Within the study of a defect in DD-RSH-CAM (with r2SCAN+rVV10's lattice and size correction), V(Sn) in CaSn2O3 [Pnma] is found to have a defect acceptor level above the VBM (DD-RSH-CAM) of 0.70 eV and a distance of the deepest charge transition level from the closer band edge, calculated with DD-RSH-CAM of 1.06 eV.
H(i) in Cd3TeS2 [Fdd2] was studied in the study of a defect in DD-RSH-CAM (with r2SCAN+rVV10's lattice and size correction), where its defect acceptor level above the VBM (DD-RSH-CAM) equals 1.84 eV, its distance of the deepest charge transition level from the closer band edge, calculated with DD-RSH-CAM equals 0.26 eV, its EC − ED of interstitial hydrogen (DD-RSH-CAM) equals 0.26 eV and its ΔE_form(H_i, q = +1, EF = E_VBM) from DD-RSH-CAM with a H2(g) reservoir equals 0.22 eV.
H(i) in Sb16Se21S3 [P-1] was studied in the study of a defect in DD-RSH-CAM (on r2SCAN+rVV10's structures), where its defect acceptor level above the VBM (DD-RSH-CAM) equals 1.01 eV, its distance of the deepest charge transition level from the closer band edge, calculated with DD-RSH-CAM equals 0.42 eV and its EC − ED of interstitial hydrogen (DD-RSH-CAM) equals 0.42 eV.
O(i) in Ruddlesden-Popper Ba2ZrO4 was studied in the study of a defect in DD-RSH-CAM (with r2SCAN's lattice and size correction), where its defect acceptor level above the VBM (DD-RSH-CAM) equals 3.47 eV and its distance of the deepest charge transition level from the closer band edge, calculated with DD-RSH-CAM equals 2.47 eV.